| Compound | System | Theory | Remark | Result |
|---|---|---|---|---|
| splitting of surface-bound SiH3OCH(CH3)2 into surface-bound SiH2OCH(CH3)2 and one hydrogen adatom on the silicon/titanium-terminated (131) face of C54 TiSi2 (a-axis shortest, c-axis longest) | - | optB88-vdW//rev-vdW-DF2 | not checked against measurements | reaction energy (each species adsorbed separately) -0.49 eV |
| the reaction NiO(iPr-dad)* → Ni(iPr-dad)* + O* on Ni(111) | iPr-dad: 1,4-diisopropyl-1,4-diazabutadiene | RPBE//rev-vdW-DF2 | this method puts whole depositions too far uphill | reaction energy (each species adsorbed separately) 0.14 eV |
| scission of surface-bound CHCHC into surface-bound CHC and CH on the Si/Ti termination of Ti5Si3(0001) | - | rev-vdW-DF2 | not checked against measurements; the program warned about an electronic state | reaction energy (each species adsorbed separately) -0.87 eV |
| reaction Al(N(CH3)2)2* → Al(N(CH3)2)* + N(CH3)2* on Al/Co-terminated CoAl(110) precovered with 14.3 Al per nm² | periodic surface cell of 0.91 square nanometres | r²SCAN+rVV10//rev-vdW-DF2 | this method puts whole depositions too far uphill; the slab's lower magnetic state isn't used | reaction energy (each species adsorbed separately) 0.41 eV |
| otherwise clean InAs(001)-β2(2×4) surface | reaction Cl* + H* → HCl(g) (recombinative desorption) at a threefold atom at the trench's edge and the dimer atom that it bears (In-Cl and As-H), 2.96 nm² simulation cell | r²SCAN+rVV10 | not checked against measurements | reaction energy (to the separated products) 1.29 eV; reaction energy (to the adsorbed products, before desorption) 0.96 eV; desorption energy of the gaseous product 0.33 eV |
| the reaction MoOCl4* → MoCl4* + O* on Mo(110) precovered with 10.7 CO per nm² | 1.12 nm² cell | RPBE//rev-vdW-DF2 | this method puts whole depositions too far uphill; a pose with a barely broken bond is lower; an adsorbed state may be short-lived; it may split as it lands; a ligand has nearly left the adsorbed molecule | reaction energy (each species adsorbed separately) 0.66 eV |
| surface reaction AlH(ads) → Al(ads) + H(ads) on Pt(111) | - | RPBE//rev-vdW-DF2 | this method puts whole depositions too far uphill | reaction energy (each species adsorbed separately) 0.16 eV |
| otherwise hydrogen-covered, 2×1-reconstructed (001) surface of silicon | reaction CH3* + H* → CH4(g) (recombinative desorption) at facing atoms of two dimer rows (Si-CH3 and Si-H), computational cell spanning 2.36 nm^2 | r²SCAN+rVV10 | not checked against measurements | reaction energy (to the separated products) 2.14 eV; reaction energy (to the adsorbed products, before desorption) 2.00 eV; desorption energy of the gaseous product 0.13 eV |
| the reaction AlH(CH3)2* → AlH(CH3)* + CH3* on Al-terminated Al3Ti(110) precovered with 15.0 F per nm² | 1.4 nm² cell | optB88-vdW//rev-vdW-DF2 | this method puts whole depositions too far uphill; the surface itself rearranges; an adsorbed state may be short-lived; the layer rearranges into a lower form than its reference; the layer has a lower arrangement that the search missed; may include a further rebuilding of the surface | reaction energy (each species adsorbed separately) -1.36 eV |
| amorphous Si2N2O with 1.7 NH2, 3.4 OH and 3.4 NH per nm² | reaction NH2* + H2S → SH* + NH3 (surface group's replacement), computational cell spanning 1.18 nm^2 | RPBE//r²SCAN+rVV10 | not checked against measurements; its edge-sharing tetrahedra may be unusually reactive; one patch of a glass that a learned potential made | reaction energy (from the separated reactants to the separated products) 0.02 eV |
| HCOOH(ads) → COOH(ads) + H(ads) on MeCp-covered Ru(0001) (1.9 MeCp/nm²) | periodic surface cell of 1.59 square nanometres | optB88-vdW//rev-vdW-DF2 | not checked against measurements | reaction energy (each species adsorbed separately) -0.86 eV |
| hexagonal wurtzite ZnO(0001) surface hydroxylated with 5.6 bridge-bonded OH per nm² | reaction O-H* + InCp → O-In* + CpH (first ligand exchange), 1.08 nm² simulation cell | r²SCAN+rVV10 | not checked against measurements; the polar slab has an unscreened field | reaction energy (from the separated reactants to the separated products) 0.03 eV; reaction energy (from the separated reactants to the adsorbed products, before desorption) -0.49 eV; desorption energy of the gaseous product 0.52 eV |
| reaction Me-amd* → CH3CNCH3* + CH3N* on Al/Cu-terminated θ-CuAl2(101) | Me-amd: N,N'-dimethylacetamidinate | RPBE//rev-vdW-DF2 | not checked against measurements | reaction energy (each species adsorbed separately) -0.02 eV |
| the reaction Ni(CH3N(CH3)CH2CHN(CH3)CH3)Cl2* → NiCl2* + CH3N(CH3)CH2CHN(CH3)CH3* on Al-terminated NiAl(100) | - | RPBE//rev-vdW-DF2 | this method puts whole depositions too far uphill | reaction energy (each species adsorbed separately) -0.39 eV |
| clean W(110) | reaction Co(C5H5)(CO)* → Co(C5H5)* + CO* (further dissociation; following CoCp(CO)2 → Co(C5H5)(CO)* + CO*; the grafted Co is bonded to four W of the surface), 1.13 nm² simulation cell | rev-vdW-DF2//r²SCAN+rVV10 | not checked against measurements; its electronic state is in doubt | reaction energy 0.45 eV; reaction energy (to the product, at the best site found) 0.03 eV |
| the reaction cyclo[C(CH3)CH2CH2CH2CH2]* → cyclo[C(CH3)CH2CH2CH2CH]* + H* on Al-terminated D023-ZrAl3(110) | - | RPBE//rev-vdW-DF2 | not checked against measurements | reaction energy (each species adsorbed separately) 0.17 eV |
| amorphous-phase HfSiO4 | reaction Si-O + H2S → Si-SH + H-O of one molecule with one Si-O bond, at one 1.63 Å bond between the attacked Si (bonded to 4 O) and the leaving O (bonded to 1 Si and 1 Hf, bond angle 121°), selected for its low transition state | r²SCAN+rVV10 | this method missed its lab check on reaction energies; a learned potential made the glass; other bonds change too; the search is unsure in glasses with a metal | reaction energy (from the free gas and the empty glass, negative if favourable) 0.23 eV |
| dissociation of adsorbed SiH2I2 into SiH2I* and I* on Si-terminated Mo3Si(110) bearing 3.7 PF3 per nm² | periodic surface cell of 1.35 square nanometres | r²SCAN+rVV10//rev-vdW-DF2 | not checked against measurements; the layer rearranges into a higher form than its reference, and a lower one may exist | reaction energy (each species adsorbed separately) -0.70 eV |
| the reaction RhO(cod)* → Rh(cod)* + O* on Rh(100) | cod: 1,5-cyclooctadiene | optB88-vdW//rev-vdW-DF2 | this method puts whole depositions too far uphill | reaction energy (each species adsorbed separately) -0.09 eV |
| densified SiO2 glass | reaction Si-O + HCl → Si-Cl + H-O of one molecule with one Si-O bond, single 1.64 Å bond picked for low TS energy, attacked Si 4-fold coordinated by O, leaving O 2-fold coordinated by Si, bond angle at that O 133° | PBE0-D3(BJ) on r²SCAN+rVV10 geometries | the same calculation in r2SCAN+rVV10 missed its lab check on reaction energies; the glass is a bond-switching model | reaction energy (from the free gas and the empty glass, negative if favourable) 0.31 eV |
| clean Al(111) | reaction CCTBA → CO* + C11H10Co2O5* (dissociative adsorption), 1.10 nm² simulation cell | rev-vdW-DF2//r²SCAN+rVV10 | not checked against measurements | reaction energy (from the separated reactants to the product) -0.45 eV; reaction energy (from the separated reactants to the product, at the best site found) -0.75 eV |
| Ge(100) 2×1 with both atoms of every dimer bearing one H | etch step (*Ge)2(*GeH)GeF + F(g) → (*Ge)2GeF2 + *GeH• (F• breaking the Ge-Ge dimer bond), in-plane supercell area: 1.28 nm2 | HSE06-D3(BJ)//r²SCAN+rVV10 | not checked against measurements | reaction energy (from the separated reactants to the product) -3.18 eV |
| cyclo[CCHCHCHCH](a) → CHCHCHCHC(a) step on a RuAl(110) slab with mixed Al–Ru termination | - | rev-vdW-DF2 | not checked against measurements | reaction energy (each species adsorbed separately) -0.31 eV |
| reaction Al(C2H5)2(EtCp)* → Al(C2H5)2* + (EtCp)* on Al-terminated Ni2Al3(10-11) | - | r²SCAN+rVV10//rev-vdW-DF2 | this method puts whole depositions too far uphill; an adsorbate's ring lies on the surface, and has nearly left its metal | reaction energy (each species adsorbed separately) -0.56 eV |